[r²SCAN with half a core hole] amorphous In-Ga oxide (In:Ga = 1:2), O atom (neighbours Ga at 1.79 Å (which has 4 O), Ga at 1.83 Å (4 O), In at 2.08 Å (5 O)), defect-free, quenched sample 7, 1 eV broadening, energy scale calibrated to ZnO's measured peak (remark: not checked against measurements; a learned potential made the glass): O K-edge absorption cross section at the 1st of 4 peaks = 1.01 Mb, σ_peak (O K-edge, 2nd of 4 peaks) = 1.05 Mb, O K-edge NEXAFS cross section at the 3rd of 4 maxima = 1.02 Mb, oxygen K-edge X-ray absorption cross section at peak 4 of 4 = 0.52 Mb